Simulation summary

At the DFT (LDA) level, TiO2 (anatase, 16 f.u.) with Ti partially replaced by 1 La and 1 Sb (lowest arrangement found, stress-free, space group Pm, the ideal anatase cell's axes a ≤ b) (remark: the same calculation in r2SCAN+rVV10 missed its lab check; functionals give different space groups; the cell is polar, so this may be a frozen ferroelectric's response) shows a soft-mode frequency (E ∥ a) of 265 1/cm, a soft phonon frequency for polarization along b of 24 1/cm, a soft phonon frequency for polarization along c of 368 1/cm, a relative contribution of the soft mode to the lattice dielectric constant along a of 0.30, a soft-mode fraction of the ionic dielectric constant along b of 0.61 and a soft-mode share of the c-axis lattice permittivity of 0.19. At the RPBE//rev-vdW-DF2 level, SiH3SiHSiH3/NbSi2(10-12) (Si termination, CH3 precoverage 7.8 nm⁻²) (1.53 nm² cell) (remark: the same calculation in rev-vdW-DF2 missed its lab check on clean surfaces; the surface itself rearranges; the layer rearranges into a higher form than its reference, and a lower one may exist; an adsorbed state may be short-lived; may include a further rebuilding of the surface) shows an energy of formation from SiH4(g) and H2(g) of 2.33 eV and an adsorption energy penalty vs. the clean surface (positive = weaker binding) of 2.88 eV.